Q: What does SCAN give for Co3Ni5B4 (Amm2) (at 8 GPa)?
A: The DOS within ~0.4 eV of E_F is 0.639 states/eV per atom, the degree of spin polarisation around E_F is -39.92 % and the largest local spin magnetic moment μ_spin is 1.347 μ_B.

Task: estimate the GGA-PBE result for MnRuPt3Ni3 (P4mm) (+2% biaxial strain in the (001) plane).
Answer: DOS within ~0.2 eV of E_F 1.231 states/eV per atom, degree of spin polarisation around E_F -11.86 %, largest local spin magnetic moment μ_spin 3.629 μ_B, strain-induced change in total energy 7.862 meV/atom and mean biaxial stress (tension positive) 4.482 GPa